We ran r2SCAN+rVV10 on Al2Co2Ge (P-3m1, no. 164) and found that its electronic density of states near the Fermi level (within about 0.4 eV) is 0.587 states/eV per atom.

We ran HSE06 on a HfSr2Te4(1 0 0) slab (Pbam, no. 55) (8.2 Å thick layer) and found that its surface energy per unit area is 0.5 J m-2.

When a (100)-cut slab of Bi3Pd2Sr2 (slab thickness of about 11 Å, indexed in the ordered cell, Bi atoms nearest the surface replaced with P) is calculated with HSE06 (remark: doubtful), the electronic density of states near the Fermi level (within about 0.2 eV) is 0.192 states/eV per atom.

We ran HSE06 on a neutral N vacancy defect (next to 4 Hf and 2 Sc) in Hf3ScN2 (P-3m1, no. 164) (36-atom cell, chemical potentials of the pure elements) (remark: doubtful: it includes the strain energy of another functional's geometry) and found that its energy of formation is 3.9 eV.

When a neutral Nb vacancy (3-fold site) in Nb2VWC3 (R3m) (28-atom cell) is calculated with r2SCAN+D3(BJ)-ATM+SOC, the electronic density of states near the Fermi level (within about 0.4 eV) is 0.486 states/eV per atom.

When the neutral Pt self-interstitial in PtRbO6I (P312, no. 149) (27-site supercell) is calculated with HSE06, the maximum host-atom displacement Δr_max is 0.480 Å.

When W replacing Ti in AuFe4Ti (F-43m, no. 216) (on 1 of 4 sublattice sites) is calculated with PBEsol (remark: doubtful), the electronic density of states near the Fermi level (within about 0.4 eV) is 0.918 states/eV per atom, the DOS spin polarization near EF is -17.41 %, the net spin magnetic moment per cell is 24.93 Bohr magnetons and the highest spin magnetic moment among all atomic sites is 1.812 Bohr magnetons.

When Cl replacing As in cubic aluminum arsenide (on 1 of 27 sublattice sites) is calculated with PBEsol (remark: doubtful), the substitutional energy is 1.5 eV.

We ran HSE06 on B4P3As (I-42m, no. 121) (remark: doubtful) and found that its electron band mass is 0.29 mₑ.

When a neutral In-on-Ga antisite (site 2 of 3) in InGa5P6 (P2) (24-atom cell) is calculated with M05, the calculated largest Eg near the Fermi energy is 2.927 eV and the calculated energy of the lowest unoccupied state relative to the highest occupied state is 2.927 eV.

We ran r2SCAN on GaAu3Sr (P4/nmm, no. 129) and found that its electronic density of states near the Fermi level (within about 0.4 eV) is 0.309 states/eV per atom.

We ran r2SCAN+SOC on YTlGeBr6 (P312) and found that its calculated direct gap Eg,dir is 3.390 eV.

We ran HSE06 on Au replacing Ru (next to 8 Al, 2 Co, 1 Ni and 3 Ru) in Al6Ni2CoRu3 (Amm2, no. 38) (on 1 of 6 sublattice sites) and found that its electronic density of states near the Fermi level (within about 0.4 eV) is 0.202 states/eV per atom.

When a (100)-cut slab of Al3Ag5 (~9 Å thick ({103} of the parent tetragonal lattice), outermost Ag replaced by Pd) is calculated with PBEsol, the vacuum work function is 4.6 eV.

We ran r2SCAN on Mn substituting for Cu (8-fold site) in Sr5Cu3 (Fmmm) (1 in 12) and found that its electronic density of states near the Fermi level (within about 0.4 eV) is 0.700 states/eV per atom, its DOS spin polarization near EF is -4.22 %, its net spin magnetic moment per cell is 4.4 Bohr magnetons and its highest spin magnetic moment among all atomic sites is 4.940 Bohr magnetons.

When a sheet of SnHgSe2 (R3m) (3 layers) is calculated with MS2 (remark: doubtful), the vacuum work function is 4.3 eV.